DFT results

NaSbSeS in Cc / r2SCAN / net moment: 0.00 μB per atom
NaCrTiO4 in P2/m / r2SCAN / net moment: 0.00 μB per atom
CePt2Al2 in P4/nmm / r2SCAN / net moment: 0.00 μB per atom
Mn5O8 in C2/m / PBE / net moment: 0.08 μB per atom
BaPb2F6 in P31c / HSEsol / net moment: 0.00 μB per atom
UPt2Au2 in I4/mmm / r2SCAN / net moment: 0.00 μB per atom
AlSi2P5 in Cc / r2SCAN / net moment: 0.00 μB per atom
PbGd4Se3 in I4/mmm / r2SCAN / net moment: 0.00 μB per atom
ordered MnIn0.25Al0.75 in Pmmm / r2SCAN / net moment: 0.00 μB per atom
LiNbO3-type magnesium titanium trioxide in R3c / r²SCANh / net moment: 0.00 μB per atom
Chevrel-phase CuMo6Se8 / r2SCAN / net moment: 0.00 μB per atom
CsNbTe3 in Pnna / r²SCAN+rVV10 / net moment: 0.00 μB per atom